Calculated properties

* Fe₅AlSi₄ (P4/mmm): GGA-PBEsol magnetic moment 0.00 μ_B/atom
* Ru2Ir (Cmcm), (130) surface: r²SCAN E_vac − EF 5.01 eV
* 3R-NbS₂, (0001) facet: r2SCAN+rVV10 E_surf 0.20 J/m2
* NaCuHf₂Se₅ (Cmcm), (010) facet: r²SCAN E_surf 0.17 J/m2
* MgZn4Te5 (I-4), (312) surface, against: ZnTe: band alignment in G0W0 (on r2SCAN's bands) quasiparticle ionisation energy (IE) from G_0W_0 6.38 eV, G0W0 electron affinity 3.53 eV, E_CBM − E_CBM(ZnTe) at the G₀W₀ level 0.01 eV, G0W0 valence band offset (hole barrier) from ZnTe 0.19 eV, limiting energy barrier from ZnTe calculated with one-shot GW 0.01 eV
* Ba3SrZn2W2O12 (R3m): r2SCAN+rVV10 formation energy -2.77 eV atom⁻¹
* Cu₆TaNbTe₈ (P4̄m2): r2SCAN+rVV10 magnetic moment 0.00 μ_B/atom
* CsLa₂I₇ (Cmmm): HSE calculated Eg 2.94 eV
* Heusler Pd2ZrAl (Fm-3m), compare: structure: BEEF-vdW BEEF-vdW formation energy -0.774 eV atom⁻¹, BEEF-vdW ensemble spread in E_form 0.084 eV atom⁻¹, σ(ΔE) relative to the lower-energy polymorph reported in its trial 51 meV/atom, ensemble probability of being more stable than the lower-energy structure reported in its trial 63 %
* Gd2ZrO5 (C2/c), (11-2) surface: r²SCAN E_surf 0.88 J/m2
* MgFe₂Se₄ (P1̄): r²SCAN largest atom-resolved magnetic moment 3.49 μB, saturation magnetization 0.00 T, ferromagnetic stabilization energy relative to the lowest competing magnetic order -121.1 meV per magnetic atom
* CuZn2InSe4 (I-42m): DD-RSH-CAM with spin-orbit coupling calculated Eg 2.05 eV
* Sc₆Fe₂In (Immm): r²SCAN ρ 4.36 g/cm³, energy above the convex hull of competing phases 56 meV/atom, crystal binding energy relative to isolated atoms 4.16 eV atom⁻¹, electronic density of states at the Fermi level N(EF) 0.82 per eV per atom
* L12 Pd₃Sn (Pm3̄m), (111) facet: RPA, on RPBE's structures hydrogen adsorption energy in the random phase approximation -0.55 eV, RPA adsorption energy of CO -1.25 eV, RPA relative adsorption energy Ead(H) − Ead(CO) 0.70 eV
* Cu₂VO₃(AsO₄) (Cm): r2SCAN+U+rVV10 modulus of elasticity in shear 41 GPa, Young modulus 110 GPa
* FeNi₅Al₂ (Cmmm), (110) facet: r²SCAN E_vac − EF 4.35 eV